First-principles data

amorphous HfO$_2$ with 6.7×10¹⁴ OH/cm², Si2H6 adsorbed, 1.19 nm² cell by rev-vdW-DF2//r²SCAN+rVV10 (remark: not checked against measurements; one patch of a glass that a learned potential made) => adsorption energy for molecular (undissociated) adsorption, negative if favourable -0.50 eV
clean (100)-oriented TiN surface, MoO2Cl2 adsorbed on a full inhibitor layer of 2,2,6,6-tetramethyl-3,5-heptanedione (enol) (bound by Hthd → C11H19O2* + ½ H2; 1.7 per nm²), less one molecule per cell,, 1.78 nm² cell by rev-vdW-DF2//r²SCAN+rVV10 (remark: not checked against measurements; its electronic state is in doubt) => adsorption energy for molecular (undissociated) adsorption, negative if favourable -4.06 eV
bare W(110), H2 adsorbed on a full inhibitor layer of trimethylamine (bound by NMe3 → C3H8N* + ½ H2; 3.4 per nm²), 1.48 nm² cell by optB88-vdW//r²SCAN+rVV10 (remark: r2SCAN+rVV10 missed its lab check on layers' densities and losses) => adsorption energy for molecular (undissociated) adsorption, negative if favourable -0.06 eV
amorphous SiO$_2$ with 4.1×10¹⁴ OH/cm², MoCl5 adsorbed on a full inhibitor layer of benzoic acid (bound by PhCOOH + OH* → C7H5O2* + H2O; 3.4 per nm²), less one molecule per cell,, 1.45 nm² cell by r²SCAN+rVV10 (remark: not checked against measurements; one patch of a glass that a learned potential made; the slab has a lower form) => adsorption energy for molecular (undissociated) adsorption, negative if favourable -1.31 eV
Ru (0001), bare, H2 adsorbed on a full inhibitor layer of 1,3-dimethylimidazol-2-ylidene (bound by IMe → C5H7N2* + ½ H2; 3.8 per nm²), 1.57 nm² cell by rev-vdW-DF2//r²SCAN+rVV10 (remark: r2SCAN+rVV10 missed its lab check on layers' densities and losses) => adsorption energy for molecular (undissociated) adsorption, negative if favourable -0.06 eV
Cu (111), bare, tetrakis(dimethylamido)hafnium adsorbed on a full inhibitor layer of isopropanol (bound by iPrOH → C3H7O* + ½ H2; 3.4 per nm²), 1.48 nm² cell by optB88-vdW//r²SCAN+rVV10 (remark: not checked against measurements) => adsorption energy for molecular (undissociated) adsorption, negative if favourable -0.83 eV